Computed values

DFT (r2SCAN) gives C on N's site in a stack of monoclinic HfO2(010) between TiN(001) electrodes with 3.7 more O per nm² (in the electrode's outer plane at interface 1, at a site bonded to 5 Ti, 9.4×10¹³ per cm²) (remark: one site in one model; not checked against measurements) an E_form at the electrode E_F vs. graphite and molecular N₂ of 2.21 eV.